## SrPd2Bi2 (space group P-1)
BEEF-vdW results
DOS within ~0.4 eV of EF: 0.477 states/eV per atom

## MgZr₂In (space group #123), Mg-site Zn (Zn_Mg), 1-in-8 replacement
DFT-r2SCAN results
DOS within ~0.4 eV of EF: 0.771 states/eV per atom

## YPd₅Al (space group #123), Pd-site Ni (Ni_Pd) (12-fold site), 1-in-20 replacement
HSE12s results
DOS within ~0.4 eV of EF: 0.240 states/eV per atom

## Nb₆PtB₇ (space group #15), distant pair
DFT-r2SCAN results
DOS within ~0.4 eV of EF: 0.332 states/eV per atom
defect pairing energy (negative when pairing is favourable): 0.024 eV

## V₄SbSe₈ (space group #119), neutral vanadium-on-Se antisite defect (7-fold site), periodic cell with 26 atoms
DFT-HSE06 results
remark: doubtful: a label or description may not fit the structure that was computed
DOS within ~0.4 eV of EF: 0.199 states/eV per atom
spin polarization P close to the Fermi level: 18.42 %
net magnetic moment of the simulation cell (spin only): 14.65 μ_B
maximum site-projected spin moment: 1.876 μ_B

## ScGeSe (space group #129)
v2-sregTM results
DOS within ~0.4 eV of EF: 0.375 states/eV per atom

## Fe₃In₄ (space group #12)
DFT-PBEsol results
DOS within ~0.4 eV of EF: 0.653 states/eV per atom
spin polarization P close to the Fermi level: -46.61 %
maximum site-projected spin moment: 2.538 μ_B

## YFeGe2 (space group R-3m)
DFT-HSE06 results
remark: not the ground state; doubtful: the run may have ended in a false, metastable or unconverged electronic or spin state
DOS within ~0.4 eV of EF: 0.356 states/eV per atom
spin polarization P close to the Fermi level: -31.03 %
maximum site-projected spin moment: 2.915 μ_B

## Hf₄C₃O (space group #65), neutral C vacancy (V_C) (site 1 of 2), periodic cell with 32 atoms
DFT-HSE06 results
DOS within ~0.4 eV of EF: 0.224 states/eV per atom

## Hf₃Ti₂Ge₃ (space group #193)
DFT-r2SCAN results
DOS within ~0.4 eV of EF: 0.514 states/eV per atom

## B1 HfC, Hf-site Pt (Pt_Hf), 1-in-16 replacement
DFT-HSE06 results
DOS within ~0.4 eV of EF: 0.088 states/eV per atom

## Ca₃Pt₇Zn₂ (space group #12), neutral Zn vacancy (V_Zn), periodic cell with 36 atoms
DFT-r2SCAN results
DOS within ~0.4 eV of EF: 0.484 states/eV per atom

## PtAu₂Sn₃ (space group #167), Sn-site Ge (Ge_Sn), 1-in-12 replacement
r2SCAN+SOC results
DOS within ~0.4 eV of EF: 0.350 states/eV per atom

## AgCuAuI₄ (space group #5)
DFT-HSE06 results
DOS within ~0.4 eV of EF: 0.567 states/eV per atom

## Y₂Au₄Zn₅ (space group #69)
DFT-HSE06 results
DOS within ~0.4 eV of EF: 0.283 states/eV per atom

## ScRhNi₄ (space group #216), neutral Rh vacancy (V_Rh), periodic cell with 24 atoms
SCAN+rVV10 results
DOS within ~0.4 eV of EF: 1.061 states/eV per atom
spin polarization P close to the Fermi level: -47.16 %
net magnetic moment of the simulation cell (spin only): 9.241 μ_B
maximum site-projected spin moment: 0.662 μ_B

## B20 NiSi, Ni-site vanadium, 1-in-16 replacement
DFT-HSE06 results
DOS within ~0.4 eV of EF: 0.202 states/eV per atom

## Ca₄Ag₃Ge (space group #166), neutral Ag-on-Ge antisite defect (Ag_Ge), periodic cell with 32 atoms
DFT-r2SCAN results
DOS within ~0.4 eV of EF: 0.452 states/eV per atom

## MgIn₂Ga₉ (space group #123), neutral Ga vacancy (V_Ga) (site 1 of 4), periodic cell with 24 atoms
DFT-r2SCAN results
remark: doubtful: it relaxed to a cell whose proportions differ from the given one's by over 8%
DOS within ~0.4 eV of EF: 0.385 states/eV per atom

## CaPtPdAl₂ (space group #129), neutral Al vacancy (V_Al) (5-fold site), periodic cell with 30 atoms
HSEsol results
DOS within ~0.4 eV of EF: 0.362 states/eV per atom

## WMoIrAg (space group #25), neutral Ag vacancy (V_Ag) (next to 4 Ag, 2 Mo and 6 W), periodic cell with 32 atoms
HISS results
DOS within ~0.4 eV of EF: 0.583 states/eV per atom

## Hf3Pd4Si4 (space group Immm), Ge substituting for Si (next to 6 Hf, 2 Pd and 1 Si), 25% Ge
vdW-DF-C09 results
DOS within ~0.4 eV of EF: 0.323 states/eV per atom

## Ni₂InSn (space group #25)
DFT-PBEsol results
DOS within ~0.4 eV of EF: 0.512 states/eV per atom

## Ca2AgGa3Al4 (space group P-4m2), neutral Al interstitial, 30-atom cell
DFT-PBEsol results
DOS within ~0.4 eV of EF: 0.286 states/eV per atom